According to PBEsol, SnZr5N8 [F-43m, cubic] (remark: doubtful) has an average high-frequency dielectric constant of 10.03 and a mean long-wavelength refractive index of 3.167.